DFT results

When monoclinic C₅V₆ (C2/m) (element: V) is calculated with a learned potential, harmonic, on a structure that the potential relaxed and DFT didn't, the lowest zone-center optical phonon frequency (MLIP, imaginary shown as negative) is 236 1/cm, the ML-potential frequency of the top Gamma-point phonon excluding the LO shift is 797 1/cm, the minimum phonon frequency over cell-doubling q-points with a machine-learned interatomic potential (negative values denote imaginary frequencies) is 162 1/cm, the most negative phonon frequency (MLIP, 0 if no imaginary modes) is 0 1/cm, the maximum phonon frequency (machine-learning potential) is 803 1/cm and the MLIP-predicted mean phonon wavenumber is 461 1/cm.

We ran r2SCANh on As₂Ga₂OSr (Pmn2₁) and found that its enthalpy of formation is -1.30 eV/atom.

We ran Boltzmann equation in PET-MAD, on a structure that the potential relaxed and DFT didn't on Ba₂C₃ (C2/m) (temperature: 300) and found that its direction-averaged lattice thermal conductivity at 300 K from the phonon BTE with a machine-learning interatomic potential is 6.47 W/(m K), its maximum directional lattice thermal conductivity κ_lat at T = 300 K (BTE with MLIP force constants) is 7.61 W/(m K), its κL along the lowest-κ direction at 300 K (MLIP, BTE) is 5.60 W/(m K), its anisotropy factor κ_lat(max)/κ_lat(min) at T = 300 K from the BTE with MLIP force constants is 1.36, its average isotopically pure lattice thermal conductivity at 300 K (BTE, machine-learning potential) is 6.58 W/(m K) and its mean relative phonon linewidth at 300 K (BTE, machine-learning potential) is 1.74 %.

We ran r2SCAN on Ge₂Mn₂Na (I4/mmm) and found that its volume per atom is 18.8 A^3/atom.

When RuSeSi (Pmn2₁) is calculated with HSE06 with spin-orbit coupling where it matters, averaged at 300 K, over all directions, the average hole effective mass (HSE06) is 0.45 m_0.

When Bi8W7S14 (P3) is calculated with r2SCAN+rVV10, the enthalpy of formation is -0.62 eV/atom.

When Al₃B₂Mo₂ (Cmmm) (spin-orbit: if heavy) is calculated with phonons alone in r2SCAN, at 300 K, the intrinsic (phonon-limited) resistivity ρe-ph at T = 300 K (r²SCAN plus SOC correction, if any) is 17.52 μΩ cm and the r2SCAN electron mean free path at 300 K, including any spin-orbit correction is 7.5 nm.

When a Hf₈O₁₅(011) slab (Imm2) is calculated with r2SCAN (remark: may be polar), the surface energy per unit area is 1.21 J/m^2.

We ran r2SCAN on β-gallium oxyhydroxide and found that its calculated band gap Eg is 4.02 eV. Measurements on GaO(OH) (α, orthorhombic, Pnma) find an optical gap of 5.27 eV (direct allowed, sol-gel film on quartz annealed at 300 C, UV-VIS absorption).

We ran r2SCAN+rVV10 on AgAlCuSe₄Zn (I4̄) and found that its minimum plasma energy over polarizations is 2.23 eV, its plasma frequency anisotropy ωp,mid/ωp,max along the principal axes is 1, its flat-surface absorptance averaged over the solar spectrum is 75 %, its luminous transmittance in daylight (10 nm film) is 90 %, its −Re(ε)/Im(ε) at a wavelength of 1064 nm is 0.56 and its reflectance at 1064 nm is 44 %.

We ran r2SCAN+rVV10 on GeInTe₂ (P2₁/c) and found that its bulk modulus is 15 GPa.

When BaGeO₇Te₂ (Ama2) is calculated with r2SCAN, the r2SCAN electronic dielectric constant is 4.45.